DFT results

| Crystal | Symmetry | Case | Functional | Remark | E_form [eV] |
|---|---|---|---|---|---|
| Hf2RuGe2 | #127 | Hf_Ru× defect, 30-atom cell, from the pure elements | r2SCAN+SOC | doubtful: it includes the strain energy of another functional's geometry | 1.96 |
| Ge2Sb4STe7 | Pm | neutral Ge interstitial, 28-atom cell, from the pure elements | PET-OMAD-S (machine-learned potential) | doubtful: it includes the strain energy of another functional's geometry | 0.75 |
| VHf3TaS10 | #156 | Hf_i× defect, 45-atom cell, from the pure elements | DFT (LDA) | doubtful: it includes the strain energy of another functional's geometry | -1.97 |
| Y4Bi3 | I-43d | neutral Y vacancy, 28-atom cell, Y-rich | r2SCAN+SOC | doubtful: it includes the strain energy of another functional's geometry | 0.68 |
| Sr2OsO6 | #147 | O_i× defect, 27-atom cell, from the pure elements | MS2 | doubtful: it includes the strain energy of another functional's geometry | 1.23 |
| MgLa3In12 | #123 | v_In× defect (site 4 of 5), 32-atom cell, from the pure elements | hybrid DFT (HSE06) | doubtful: it includes the strain energy of another functional's geometry | 1.45 |
| TlCdZrF7 | #63 | v_F× defect (site 4 of 4), 40-atom cell, from the pure elements | hybrid DFT (HSE06) | doubtful: it includes the strain energy of another functional's geometry | 5.40 |
| Ga6P5Sb | #156 | Ga_P× defect (site 1 of 5), 48-atom cell, from the pure elements | DFT (LDA) | doubtful: it includes the strain energy of another functional's geometry | 1.30 |
| Nb2VMo | #216 | neutral vanadium-on-Nb antisite defect (next to 4 Mo and 4 Nb), 32-atom cell, from the pure elements | PET-OMAD-S (machine-learned potential) | - | 0.03 |
| Ba2Se3 | #36 | v_Ba× defect, 30-atom cell, Se-rich | BLYP | doubtful: it includes the strain energy of another functional's geometry | 0.31 |
| K3SiTe3 | #12 | v_Te× defect (7-fold site), 28-atom cell, from the pure elements | WC | doubtful: it includes the strain energy of another functional's geometry | 1.85 |
| TaPd6Al | P4/mmm | neutral O interstitial, 32-atom cell, from the pure elements | SOGGA11 | - | 0.34 |